DFT results

hydroxylated monoclinic HfO2(-111), with 2.3 terminal OH and 2.3 bridging OH per nm², Br atom (in Br2HHfO; bonded to Hf) of the adsorbed product of the step O-HfBr3* + H2O → O-HfBr2(OH)* + HBr (earlier: HfBr4 binds at O-H and loses Br as HBr), coverage 0.76 per nm² by r2SCAN on r2SCAN+rVV10 geometries (remark: the product may have lower forms) -> Bader atomic charge q(Br) in the electronic ground state -0.64 e, Bader charge of Br with the core hole (hole charge included) 0.12 e, Bader electrons gained by the adsorbate upon core-hole creation (overestimates the charge transfer) 0.22